{"compound": "bare CoSi2(111), ending in a Si-Co-Si trilayer", "system": "surface Co atom (bonded to 7 Si, and to Cl of the adsorbate; 0.5 Å below the adsorbate-free surface's top heavy atom) beside reacted SiH2Cl2 (split into ClH2Si (on Co and Si) and Cl (on Co and Si)), coverage 0.91 per nm²", "method": "r2SCAN ΔSCF on r2SCAN+rVV10 geometries", "remark": "its lab check passed, but had no case like this; other products may be lower", "Co 2p3/2 CLS relative to the substrate component [eV]": -0.29, "initial-state contribution to the Co 2p3/2 core-level shift relative to the substrate peak [eV]": -0.13, "final-state term of ΔEB(Co 2p3/2) relative to the substrate peak [eV]": -0.16}
{"compound": "bare Co(0001)", "system": "surface Co atom (bonded to 9 Co, and to Si of the adsorbate; 0.1 Å above the adsorbate-free surface's top heavy atom; one of 2 alike) beside reacted SiHMe3 (split into C3H9Si (on Co) and H (on Co)), coverage 1.19 per nm²", "method": "r2SCAN ΔSCF on r2SCAN+rVV10 geometries", "remark": "its lab check passed, but had no case like this; other products may be lower; about the mean of a spin-split line", "Co 2p3/2 CLS relative to the substrate component [eV]": -0.12, "initial-state contribution to the Co 2p3/2 core-level shift relative to the substrate peak [eV]": -0.12, "final-state term of ΔEB(Co 2p3/2) relative to the substrate peak [eV]": 0.00}